DFT results

monoclinic HfO2, substitutional vanadium impurity at the hafnium site, charge -2, spin 3/2, about C1 symmetry, nucleus: O with 2 Hf at 1.99 to 2.01 Å and 1 V at 2.09 Å, 2.09 Å from the atom with the most spin / DD-PBE0 on HSE06 geometries / a_iso(¹⁷O) 1.57 MHz / A_dip(¹⁷O) (A∥ = A_iso + 2A_dip) 0.54 MHz / electric quadrupole interaction constant eQV_zz/h of O-17 -0.60 MHz / Voronoi atomic spin population ρ 0.033 electrons
θ-Al2O3, magnesium–magnesium defect pair (Mg_Al–Mg_Al), charge 0, spin 1, on the Al site with 6 O at a mean 1.93 Å and the Al site with 6 O at a mean 1.93 Å, about Ci symmetry, nucleus: O with 3 Al at 1.76 to 1.89 Å, 2.95 Å from the atom with the most spin, mean of 2 alike / hybrid DFT (HSE06) / a_iso(¹⁷O) -2.50 MHz / A_dip(¹⁷O) (A∥ = A_iso + 2A_dip) -2.61 MHz / electric quadrupole interaction constant eQV_zz/h of O-17 2.60 MHz / η_EFG 0.24 / Voronoi atomic spin population ρ 0.028 electrons / s contribution to the site's PAW-sphere spin magnetisation 0.001 electrons
monoclinic ZrO2, scandium–titanium defect pair (Sc_Zr–Ti_Zr), charge 0, spin 1/2, about C1 symmetry, nucleus: O with 2 Zr at 2.05 to 2.07 Å and 1 Sc at 2.12 Å, 2.69 Å from the atom with the most spin / PBEsol on HSE06 geometries (remark: a lower, rearranged state exists) / a_iso(¹⁷O) -6.49 MHz / A_dip(¹⁷O) (A∥ = A_iso + 2A_dip) -14.9 MHz / electric quadrupole interaction constant eQV_zz/h of O-17 1.33 MHz / Voronoi atomic spin population ρ 0.097 electrons